| crystal | symmetry | case | theory | result |
|---|---|---|---|---|
| trigonal NaSrRhF6 | P312 | - | DFT-PBEsol | lowest q = 0 optical phonon frequency ν_opt (minus sign if imaginary) 51.72 cm^-1; one-third of the trace of the high-frequency dielectric tensor 2.401; static refractive index n(0) averaged over directions 1.550; birefringence Δn (ne − no) 0.000 |
| tetragonal SnGeO2 | P4/nmm | uniaxial strain ε = +1% along [100] | rVV10 | lowest q = 0 optical phonon frequency ν_opt (minus sign if imaginary) -77.51 cm^-1 |